intermetallic Zr3TiBi2(001) slab [Immm, #71], terminated by Zr over Bi | r²SCAN | half the trace of the surface stress tensor (tensile positive): -2.0 N/m
potassium hydroxide (KOH) [P21/c, #14], (100) surface plane, terminated by H over O | r²SCAN | half the trace of the surface stress tensor (tensile positive): 0.2 N/m
ytterbium osmium silicide YbOs2Si2 [I4/mmm, #139], (101) surface plane, terminated by half a plane of Yb over Os | r²SCAN | half the trace of the surface stress tensor (tensile positive): 0.9 N/m
yttrium zirconium arsenide YZrAs [I4/mmm, #139], (103) surface plane, terminated by half a plane of Zr over As | r²SCAN | half the trace of the surface stress tensor (tensile positive): 1.4 N/m